Simulation summary

1. PdMnYSi<sub>2</sub> [I-4m2], (100)-oriented surface, 6.0 Å film: GGA-PBEsol work function φ 4.21 eV
2. AlNi<sub>4</sub>Y<sub>2</sub>Si<sub>3</sub> [P-4m2]: GGA-PBEsol density of electronic states g(E) within roughly 0.4 eV on either side of the Fermi level 0.594 states/eV per atom
3. Pd4NiPt [P1]: GGA-PBEsol density of electronic states g(E) within roughly 0.4 eV on either side of the Fermi level 1.623 states/eV per atom, spin polarization around the Fermi energy -33.80 %, largest single-site spin moment (m<sub>max</sub>) 0.961 μB
4. Sn<sub>3</sub>Se<sub>3</sub>S, two-dimensional crystal: GGA-PBEsol electron affinity (EA) 4.69 eV
5. Sn4SSe7, sheet: r2SCAN+rVV10 (remark: doubtful) electron affinity (EA) 5.22 eV
6. Sr<sub>2</sub>SnO<sub>4</sub> (strontium orthostannate) [P4<sub>2</sub>/ncm], Se incorporated on the O sublattice (SeO) (site 2 of 3), 1 in 16: r²SCAN substitution energy 5.15 eV
7. Pt<sub>6</sub>Rh<sub>2</sub>Ru [C2/m]: GGA-PBEsol cell volume per atom 14.5 Å³/atom
8. Pt<sub>3</sub>TaSe<sub>8</sub> [P-3m1], P incorporated on the Se sublattice (PSe) (site 2 of 4), 1 in 24: OFR2 density of electronic states g(E) within roughly 0.4 eV on either side of the Fermi level 0.304 states/eV per atom